Our DFT code (PBE-D4) gives SiO2 with the CAN topology at 338 K and 3 bar (feed: 10% CF4 in N2, blowdown to 0.02 bar) an adsorption working capacity of 0.519 mmol/g.
r2SCAN+rVV10 gives Hf(HPO3)2 (space group #147) a V/N of 12.2 Å3/atom.
VASP (PBEsol) predicts that WS2, doped with 10^20.7 cm⁻³ Nb, grown at 1100 °C with anion share 0.75 and 10^−4 bar of hydrogen, annealed at 675 °C (remark: hydrogen from H2 or its compound with the anion, whichever gives it the lower chemical potential) has a common logarithm of the number of holes per cubic centimeter of 20.70, an acceptor level measured from the valence-band edge of 0.110 eV, a log10 of the solid solubility limit in atoms/cm³ of 20.90 and a solute supersaturation Δμ of -0.162 eV.
VASP (PBE) predicts that lead in iridium at +1.5 GPa and 800 °C (remark: positive pressure is hydrostatic tension) has a barrier for the solute jump into a neighboring vacancy of 0.356 eV, a ν0 of 1.92 THz, an activation energy for solute diffusion of 2.79 eV and a decimal logarithm of the solute diffusion coefficient in square centimetres per second of -15.86.